Calculated properties

Ag₂Cu₃Ir in P2/m by TM → density of states within about 0.2 eV of the Fermi energy 0.583 states/eV per atom
La₂NSc₂Sn₂ in I4/mmm by LDA (VWN) → density of states within about 0.2 eV of the Fermi energy 0.922 states/eV per atom
ordered Sn₀.₅Ge₀.₅ in P3m1 by DFT-r2SCAN → density of states within about 0.2 eV of the Fermi energy 0.122 states/eV per atom
MgTaIr2 in I4/mmm by rev-vdW-DF2 → density of states within about 0.2 eV of the Fermi energy 0.250 states/eV per atom, average band velocity magnitude at E_F 7.331 10⁵ m/s
TaNi6Cu in P-6m2 by DFT-PBEsol → density of states within about 0.2 eV of the Fermi energy 0.982 states/eV per atom, Hill-averaged shear modulus G_H 82.61 GPa, Young's modulus (Voigt–Reuss–Hill average) 221.1 GPa, elastic stiffness c11 344.7 GPa, elastic stiffness c12 183.8 GPa, elastic stiffness c13 148.2 GPa
Ge₃Te₄ in R-3m, in the unit cell of Sn₃Te₄ by r²SCAN+rVV10 → density of states within about 0.2 eV of the Fermi energy 0.603 states/eV per atom
NZr₂ in I4₁/amd, (001) in-plane biaxial strain of +3% by WC → density of states within about 0.2 eV of the Fermi energy 0.511 states/eV per atom
Cu3Si2 in R-3m, +1.12% shear strain between [0001] and [1-100] by DFT-PBEsol → density of states within about 0.2 eV of the Fermi energy 0.268 states/eV per atom, energy difference ΔE with respect to the unstrained lattice 0.313 meV/atom, shear component of the stress tensor 0.734 GPa
CuNi₂Si in I4/mmm by vdW-DF-cx → density of states within about 0.2 eV of the Fermi energy 0.526 states/eV per atom, average band velocity magnitude at E_F 5.086 10⁵ m/s
ReRh3 in P63/mmc by DFT-PBEsol → density of states within about 0.2 eV of the Fermi energy 1.094 states/eV per atom
C₃V₄ in Cmmm by WC → density of states within about 0.2 eV of the Fermi energy 0.600 states/eV per atom
GeTiY in P4/nmm, in the unit cell of YZrGe by DFT-PBEsol → density of states within about 0.2 eV of the Fermi energy 1.067 states/eV per atom
GaNiPdSc in F-43m, in the unit cell of TiPdNiGa by DFT-r2SCAN → density of states within about 0.2 eV of the Fermi energy 0.499 states/eV per atom, average band velocity magnitude at E_F 5.688 10⁵ m/s, highest spin moment of any atom 0.000 Bohr magnetons
Ag₅Hf in P4/mmm, +2% (001) biaxial strain, out-of-plane dimension fixed by DFT-HSE06 → density of states within about 0.2 eV of the Fermi energy 0.492 states/eV per atom, energy difference ΔE with respect to the unstrained lattice 8.662 meV/atom, ⟨σ_∥⟩ (tension positive) 3.483 GPa
Ru2O5 in C2/m by DFT-r2SCAN → density of states within about 0.2 eV of the Fermi energy 0.353 states/eV per atom, Hill-averaged shear modulus G_H 53.97 GPa, Young's modulus (Voigt–Reuss–Hill average) 142.7 GPa, Poisson's ratio (Hill) 0.322, polycrystalline longitudinal elastic wave velocity v_l 6.215 km/s, shear sound speed (polycrystalline) 3.185 km/s
Au₂Si₂Y in I4/mmm by DFT-PBEsol → density of states within about 0.2 eV of the Fermi energy 0.240 states/eV per atom
PtS₂Se₄V₂ in P3m1 by DFT-HSE06 → density of states within about 0.2 eV of the Fermi energy 0.234 states/eV per atom, spin polarization near E_F 52.94 %, highest spin moment of any atom 1.690 Bohr magnetons
NSc₄Se₃ in Cmmm by DFT-PBEsol → density of states within about 0.2 eV of the Fermi energy 0.398 states/eV per atom, Hill-averaged shear modulus G_H 67.69 GPa, Young's modulus (Voigt–Reuss–Hill average) 167.2 GPa, Poisson's ratio (Hill) 0.235, polycrystalline longitudinal elastic wave velocity v_l 6.178 km/s, shear sound speed (polycrystalline) 3.637 km/s
Sr2FeO2F2 in I4/mmm by DFT-r2SCAN → density of states within about 0.2 eV of the Fermi energy 0.093 states/eV per atom, spin polarization near E_F -42.97 %, highest spin moment of any atom 3.358 Bohr magnetons
Ba3La in Cmmm, on the lattice of Ba3Sr by DFT-PBEsol → density of states within about 0.2 eV of the Fermi energy 1.617 states/eV per atom, average band velocity magnitude at E_F 2.131 10⁵ m/s
AgPtSc in I4mm by HISS → density of states within about 0.2 eV of the Fermi energy 0.421 states/eV per atom, average band velocity magnitude at E_F 5.754 10⁵ m/s
CoNiSi₂Zr in I-4m2 by LAK → density of states within about 0.2 eV of the Fermi energy 0.349 states/eV per atom, spin polarization near E_F 9.76 %, highest spin moment of any atom 1.182 Bohr magnetons
C₂CdGaV₄ in P-6m2 by DFT (LDA) → density of states within about 0.2 eV of the Fermi energy 0.472 states/eV per atom
Cd₄S₅Sn in I4/mmm, under an applied pressure of 2 GPa by DFT-r2SCAN → density of states within about 0.2 eV of the Fermi energy 0.085 states/eV per atom
CuV₄Zn in P4/mmm by DFT-HSE06 → density of states within about 0.2 eV of the Fermi energy 0.481 states/eV per atom
Ni6SnAs in P4/mmm by DFT-r2SCAN → density of states within about 0.2 eV of the Fermi energy 0.608 states/eV per atom
rutile IrO₂, (110) in-plane biaxial strain of -1.2% by mBEEF → density of states within about 0.2 eV of the Fermi energy 0.470 states/eV per atom
NiCuGa2 in I-4m2 by DFT-HSE06 → density of states within about 0.2 eV of the Fermi energy 0.257 states/eV per atom, average band velocity magnitude at E_F 9.257 10⁵ m/s, Hill-averaged shear modulus G_H 40.59 GPa, Young's modulus (Voigt–Reuss–Hill average) 110.6 GPa, elastic stiffness c11 169.6 GPa, elastic stiffness c12 139.6 GPa
TaW₃ in P4/nmm by DFT-r2SCAN → density of states within about 0.2 eV of the Fermi energy 0.324 states/eV per atom
Ni2AgSn in P63/mmc, on the lattice of Ni2InSn by LAK → density of states within about 0.2 eV of the Fermi energy 0.650 states/eV per atom
CNTaV in Imm2 by DFT-HSE06 → density of states within about 0.2 eV of the Fermi energy 0.541 states/eV per atom, average band velocity magnitude at E_F 2.829 10⁵ m/s
GaNb in Cmcm, (010) in-plane biaxial strain of -0.5% by DFT-HSE06 (remark: doubtful: the average over energy may be far from the value at the Fermi level itself, and can even change the other way) → density of states within about 0.2 eV of the Fermi energy 0.189 states/eV per atom